Calculated properties

Compound  Space group  Case  Theory  Remark  Result
CaHf2N3  P-3m1, No. 164  -  the RPA on the rivals' mixture (on r2SCAN's orbitals)  -  RPA energy with respect to decomposition products 12 meV/atom
Cs2N4ReY  P21/m, No. 11  -  r²SCAN  -  density 5.79 g/cm3; cohesive energy 4.91 eV/atom
AsO6SbZn  P42nm, No. 102  -  r²SCAN  -  density 6.36 g/cm3; energy relative to competing phases 55 meV/atom; cohesive energy 4.11 eV/atom
B4Be2Ti4Zn  Cmmm, No. 65  -  r²SCAN  -  logarithmic moment ω_log of the Eliashberg spectral function at the r2SCAN level 33.1 meV; λ⟨ω²⟩ (r2SCAN) 519 meV²
Mg3VO4  Pm-3m  temperature: 300, mass of: V, mass: 24.3  Boltzmann equation in r2SCAN+U, with V's mass set to 24.3  without scattering by spins  r2SCAN+U phonon thermal conductivity in the b direction at 300 K from the Boltzmann transport equation with one element's atomic mass changed 45.66 W/(m K); κL along c at 300 K (r2SCAN+U BTE, modified mass for one element) 45.66 W/(m K)
WMoSeS3  P3m1  -  r2SCAN+rVV10  -  density 6.73 g/cm3; energy relative to competing phases 26 meV/atom; cohesive energy 5.26 eV/atom
Cu2Ag2Sn  P21/m  -  r2SCAN+rVV10  -  enthalpy of formation 0.08 eV/atom
Ga5KTe8  P2, No. 3  temperature: 600, bands: hse06, doping: 19  r2SCAN's bands fitted to HSE06's (with spin-orbit coupling)  -  bandgap of the input band structure (HSE06 with spin-orbit coupling, negative if the bands overlap) 1.02 eV